Task: estimate the r2SCAN result for BaSrPd in Imma.
Answer: average Bader volume of Ba 40.3 Å³, average Bader volume of Sr 40.1 Å³ and average Bader volume of Pd 47.8 Å³

Task: estimate the r²SCAN+rVV10 result for Sr5P4 in Cmce.
Answer: average Bader volume of Sr 20.1 Å³ and average Bader volume of P 36.9 Å³

Q: What does r2SCAN give for ZrAu2 in P6/mmm?
A: The average Bader volume of Zr is 14.3 Å³ and the average Bader volume of Au is 20.6 Å³.

Task: estimate the r2SCAN result for HfTiRh2 in P4/mmm.
Answer: average Bader volume of Hf 12.8 Å³, average Bader volume of Ti 10.1 Å³ and average Bader volume of Rh 20.5 Å³

Task: estimate the r2SCAN result for LaCo8P5 in Pmmn.
Answer: average Bader volume of La 19.4 Å³, average Bader volume of Co 10.3 Å³ and average Bader volume of P 14.0 Å³

Q: What does r2SCAN give for lanthanum vanadate in I4_1/a?
A: The average Bader volume of La is 17.7 Å³, the average Bader volume of V is 7.1 Å³ and the average Bader volume of O is 14.0 Å³.

Task: estimate the r2SCAN result for MgCuAg14 in Amm2.
Answer: average Bader volume of Mg 6.1 Å³, average Bader volume of Cu 15.5 Å³ and average Bader volume of Ag 17.9 Å³

Q: What does r2SCAN give for V2Ru5Ir in Amm2?
A: The average Bader volume of V is 8.9 Å³, the average Bader volume of Ru is 14.7 Å³ and the average Bader volume of Ir is 16.9 Å³.

Task: estimate the r2SCAN result for Fe6GaAl5 in Cmmm.
Answer: average Bader volume of Fe 15.2 Å³, average Bader volume of Ga 16.0 Å³ and average Bader volume of Al 9.2 Å³

Task: estimate the r2SCAN result for Sr2Pd3Cu in R-3m.
Answer: average Bader volume of Sr 17.8 Å³, average Bader volume of Pd 22.2 Å³ and average Bader volume of Cu 16.5 Å³

Task: estimate the r2SCAN result for SrCuGa3 in I4mm.
Answer: average Bader volume of Sr 18.5 Å³, average Bader volume of Cu 18.1 Å³ and average Bader volume of Ga 20.4 Å³

Task: estimate the r²SCAN+U result for Mg3Cr4(PO4)6 in P-1.
Answer: average Bader volume of Mg 5.0 Å³, average Bader volume of Cr 7.8 Å³, average Bader volume of P 2.7 Å³ and average Bader volume of O 13.9 Å³

Q: What does r2SCAN give for Sc6MgSn in P4/mmm?
A: The average Bader volume of Sc is 20.5 Å³, the average Bader volume of Mg is 24.6 Å³ and the average Bader volume of Sn is 41.2 Å³.

Q: What does r2SCAN give for LaAgIn2 in I4/mmm?
A: The average Bader volume of La is 23.0 Å³, the average Bader volume of Ag is 23.1 Å³ and the average Bader volume of In is 28.0 Å³.

Q: What does r2SCAN give for Cu3P8S6Cl3 in Pnma?
A: The average Bader volume of Cu is 14.1 Å³, the average Bader volume of P is 18.7 Å³, the average Bader volume of S is 28.9 Å³ and the average Bader volume of Cl is 28.8 Å³.

Task: estimate the r2SCAN result for NiAl8 in I4/mmm.
Answer: average Bader volume of Ni 17.8 Å³ and average Bader volume of Al 14.7 Å³

Task: estimate the r2SCAN result for BaSrAu10 in Pmmm.
Answer: average Bader volume of Ba 25.0 Å³, average Bader volume of Sr 19.1 Å³ and average Bader volume of Au 21.7 Å³

Q: What does r²SCAN+rVV10 give for C14H12O8SZn in P2/c?
A: The average Bader volume of Zn is 10.4 Å³, the average Bader volume of H is 4.5 Å³, the average Bader volume of C is 10.2 Å³, the average Bader volume of O is 16.3 Å³ and the average Bader volume of S is 6.9 Å³.

Q: What does r2SCAN give for Y2HfNbN4 in P2/m?
A: The average Bader volume of Y is 12.6 Å³, the average Bader volume of Hf is 11.0 Å³, the average Bader volume of Nb is 12.1 Å³ and the average Bader volume of N is 13.1 Å³.

Q: What does r²SCAN+rVV10 give for C7H10F6O4 in C2/c?
A: The average Bader volume of C is 5.7 Å³, the average Bader volume of H is 5.4 Å³, the average Bader volume of O is 14.1 Å³ and the average Bader volume of F is 14.5 Å³.

Task: estimate the r2SCAN result for Y2Ir12P7 in P-3.
Answer: average Bader volume of Y 13.2 Å³, average Bader volume of Ir 16.7 Å³ and average Bader volume of P 11.9 Å³

Task: estimate the r2SCAN result for LuIn3 in Pm-3m.
Answer: average Bader volume of Lu 16.9 Å³ and average Bader volume of In 26.0 Å³

Q: What does r2SCAN give for Co2Rh3Pt3 in Pmmm?
A: The average Bader volume of Co is 9.9 Å³, the average Bader volume of Rh is 14.1 Å³ and the average Bader volume of Pt is 16.3 Å³.

Task: estimate the r2SCAN result for SrAgAl3 in Cmcm.
Answer: average Bader volume of Sr 19.4 Å³, average Bader volume of Ag 31.2 Å³ and average Bader volume of Al 19.4 Å³